DFT (r2SCAN) run on MgNi3Zn4 (P4/mmm) finished: Mg-site Vzz = 1.24 ×10²¹ V/m², EFG asymmetry (Mg) = 0.00, size of the Mg NMR quadrupolar coupling CQ = 5.96 MHz, max. NQR freq. (Mg) = 1.79 MHz, Zn-site Vzz = 1.23 ×10²¹ V/m², EFG asymmetry (Zn) = 0.81